Computed values

At the PBEsol level, a Co_Hf center in baddeleyite-type HfO2 (q = -2, 3 unpaired spins) shows a separation between cobalt and its 7th closest neighboring oxygen atom of 2.37 Å and a spring constant along the line from cobalt to the 7th closest oxygen atom of -1.0 eV/Å².